Calculated properties

| compound | case | theory | remark | ¹⁷O quadrupolar coupling constant C_Q [MHz] |
|---|---|---|---|---|
| InGaZnO4 (amorphous, quench rate = 3 K/ps) | O atom (bonded to 2 In, 1 Ga and 1 Zn; 3.73 Å from the defect) at an O vacancy (charge 0; the missing O was bonded to 1 In, 1 Ga and 1 Zn; nearest metals In at 1.7 Å, Zn at 2.0 Å, Ga at 2.1 Å, Zn at 2.8 Å and Ga at 3.1 Å) | HSE06 on r²SCAN geometries | such values missed their lab check; a learned potential made the glass; it may ionize in a larger cell | 3.17 |